Calculated properties

When Ba2Pt2Au2BiAsSb2 in Pm is calculated with GGA-PBEsol, the volume is 24.3 Å³/atom. We ran r²SCAN on Co2Pt2NiAl in C2/m and found that its volume is 13.0 Å³/atom.